Formula  System  Functional  Remark  Infrared intensity (per cell, field normal to the surface) [km/mol]
α-cristobalite SiO2(101) slab bearing 4.9 single silanols (≡Si-OH) per square nanometer of surface  band of the Si-O stretch of OH bonded to Al and Si (one mode per cell) at the reacting site after the step Al-O-H* + HfCl4 → Al-O-HfCl3* + HCl (earlier: AlMe3 monomer binds at O-H and loses Me as CH4, then H2O replaces the grafted group's Me with OH, releasing CH4 (twice)), 1.6 nm² cell  DFT-PBEsol  not checked against measurements; the product may have lower forms  61